Simulation summary

Compound; System; Functional; Remark; Result
CHCH2CH2C on Ru(0001); -; rev-vdW-DF2; this method missed its lab check; formation energy (reference species: CH4(g), H2(g)) 2.59 eV
cyclo[C(CH2CH3)CH2CH2CH2CH2CH2] surface species on molybdenum (111); -; RPBE//rev-vdW-DF2; the same calculation in rev-vdW-DF2 missed its lab check; formation energy (reference species: CH4(g), H2(g)) 7.63 eV
O interstitial in low-density amorphous InGaZnO4 (5.24 g/cm³); at a site where it rests at charge 0 as a peroxide ion, with O bonded to Ga at 1.94 Å, Ga at 1.97 Å, and O bonded to Zn at 1.97 Å, In at 2.34 Å, Fermi level at the conduction band minimum, against ½O2; HISS; "a learned potential made the glass; not checked against measurements, and a related check on crystals missed; one site in one model; includes a lasting rearrangement of the glass"; formation energy at charge -2 -1.64 eV